Simulation summary

| compound | symmetry | functional | volume [Å³/atom] |
|---|---|---|---|
| NbFe2Si | Fm-3m | PBEsol | 12 |